First-principles data

Calculations on Mg$_{3}$BiSb in P$\bar{1}$, #2 with r2SCAN+rVV10 yield a nearest-neighbour Mg–Bi distance of 2.85 Å and a nearest-neighbour Mg–Sb distance of 2.89 Å. Calculations on MgRh2Sb in I4/mmm with DFT-r2SCAN yield a nearest-neighbour Mg–Rh distance of 2.74 Å and a nearest-neighbour Rh–Sb distance of 2.74 Å. Calculations on Nb$_{3}$RuB$_{7}$ in Cmcm, #63 with DFT-r2SCAN yield a shortest B–B bond length of 1.68 Å, a nearest-neighbour Ru–B distance of 2.21 Å and a nearest-neighbour Nb–B distance of 2.37 Å. Calculations on Cs$_{3}$LaPm$_{2}$S$_{6}$ in C2/m, #12 with r2SCAN+rVV10 yield a nearest-neighbour Pm–S distance of 2.85 Å, a nearest-neighbour La–S distance of 2.90 Å and a nearest-neighbour Cs–S distance of 3.47 Å.